## CaMgPd₆ (No. 123)
SCAN results
density of electronic states g(E) within roughly 0.2 eV on either side of the Fermi level: 0.846 states/eV per atom

## LaIrAl₃ (No. 107)
N12 results
V/N: 19.6 Å³ per atom

## ordered Hf₀.₅Zr₀.₅Si (No. 38)
DFT (PBEsol) results
V/N: 16.9 Å³ per atom

## CuAgGa₂Br₈ (No. 5), at 4.5 GPa
HSE06 hybrid DFT results
computed band-gap energy: 3.46 eV

## MgPbSn₂Te₄ (No. 10)
DFT (PBEsol) results
ΔEf: -0.42 eV per atom

## RuSi₂Al₆ (No. 189), on the lattice of RuGa2Al6
HSE06 hybrid DFT results
computed band-gap energy: 0.00 eV

## PtAgGa₆ (No. 187)
DFT (PBEsol) results
lowest zone-center optical phonon frequency (negative if imaginary): -60.09 cm^-1

## ordered Sr₀.₅Ba₀.₅Br (No. 166), on the lattice of SrCaBr2
DFT (PBEsol) results
remark: without LO-TO splitting
top zone-centre optical mode: 174 cm^-1

## Sn₅Ge₄C₃ (No. 156)
DFT (PBEsol) results
V/N: 19.5 Å³ per atom

## K₂BeO₂ (No. 139)
HSE06+BSE results
EB of the lowest-lying direct exciton: 1.137 eV
refractive index n at 589 nm with electron-hole interaction: 1.750

## AgCu₂PS₄ (No. 121)
r²SCAN+D4 results
ΔEf: -0.40 eV per atom

## Pb5C4Ge (I-4m2)
PET-MAD-S 1.6 (machine-learned potential) results
Voigt–Reuss–Hill shear modulus: 29.59 GPa
E_VRH: 77.60 GPa
elastic stiffness c11: 120.8 GPa
elastic stiffness c12: 32.41 GPa
elastic stiffness c13: 54.26 GPa
elastic stiffness c33: 93.04 GPa

## SrPdRhGe₂ (No. 119)
MS-B86bl results
density of electronic states g(E) within roughly 0.2 eV on either side of the Fermi level: 0.651 states/eV per atom

## Au2PdCuIn2 (P-4m2)
SevenNet-l3i5 (machine-learned potential) results
V/N: 20.8 Å³ per atom

## Ge₂P₃N (No. 4)
DFT (PBEsol) results
polycrystalline shear wave velocity: 3.078 km/s
Debye temperature from elastic constants: 403.6 K

## AgBC₄P₂N₂ (No. 35)
AM05 results
remark: doubtful
average electron effective mass: 3.02 m₀

## Pb₃Ge₂Se₂Te₃ (No. 44)
r2SCAN meta-GGA results
average electron effective mass: 0.17 m₀

## HfSn₄S₆Se₄ (No. 156), -0.75% biaxial strain in the (0001) plane
PET-OMat-S+D3(BJ) (machine-learned potential) results
remark: without LO-TO splitting
top zone-centre optical mode: 351 cm^-1

## Na₃Li₃TePo₂ (No. 44), +1.5% uniaxial strain along [001]
DFT (PBEsol) results
computed smallest direct gap: 1.713 eV

## ordered Si₀.₅Sn₀.₅ (No. 51), at 2 GPa
HSE06 hybrid DFT results
computed smallest direct gap: 0.286 eV

## PdIn₂ (No. 123)
optB88-vdW results
computed band-gap energy: 0.00 eV

## ordered Ta₀.₇₅Nb₀.₂₅ (No. 63)
optB86b-vdW results
remark: doubtful: it includes the strain energy of another functional's geometry
ΔEf: 0.00 eV per atom

## chalcopyrite silver aluminum disulfide, +1% uniaxial strain along [001]
r2SCAN meta-GGA results
average lateral strain: -0.401 %

## ordered Fr₂KI₂.₅Br₀.₅ (No. 12)
r2SCAN meta-GGA results
V/N: 54.3 Å³ per atom

## GaNbO4 (I41md)
DFT (PBEsol) results
lowest zone-center optical phonon frequency (negative if imaginary): 36.90 cm^-1
mean clamped-ion dielectric constant: 5.756
average κL at room temperature: 3.516 W m⁻¹ K⁻¹
lattice thermal conductivity perpendicular to the c axis at room temperature: 3.691 W m⁻¹ K⁻¹
κL,c(300 K): 3.166 W m⁻¹ K⁻¹
average lattice thermal conductivity of the isotopically pure crystal at room temperature: 3.518 W m⁻¹ K⁻¹

## Sr2AuO2Br (R-3m)
DFT (PBEsol) results
remark: without LO-TO splitting
top zone-centre optical mode: 596 cm^-1

## CaNi₃B (No. 99)
DFT (PBEsol) results
V/N: 12.2 Å³ per atom

## InGeAlTe₃ (No. 156)
LAK results
remark: doubtful: it relaxed to a cell whose proportions differ from the given one's by over 8%
computed band-gap energy: 0.00 eV

## RbPN2 (Fd-3m)
GAM results
εs: 13.4

## ordered W₀.₇₅Mo₀.₂₅S₀.₅Se₁.₅ (No. 156), -0.75% biaxial strain in the (0001) plane
rVV10 results
remark: without LO-TO splitting
top zone-centre optical mode: 402 cm^-1

## Sc6Bi2SbS3 (C2/m), -1.6% uniaxial strain along [010]
r2SCAN meta-GGA results
cell parameter a: 6.766 Å
cell length b: 11.50 Å
c-axis lattice parameter: 7.010 Å
crystallographic density Dx: 5.814 g/cm^3
mean nearest-neighbour distance: 2.707 Å
minimum first-shell coordination distance d_min of Sb: 2.910 Å

## Ca₂Rh₃Sb (No. 166)
PET-OMAD-S (machine-learned potential) results
bulk modulus K: 115 GPa